DFT results

Crystal	Space group	System	Theory	Result
Al4AsN2Sb	#25	-	hybrid DFT (HSE06)	density of states within about 0.2 eV of the Fermi level 0.136 states/eV per atom
SrAgSi3 (strontium silver silicide)	#107	+2.4% (110) biaxial strain, out-of-plane dimension fixed	DFT-PBEsol	lowest optical phonon at the zone centre (negative if imaginary) 93.03 cm⁻¹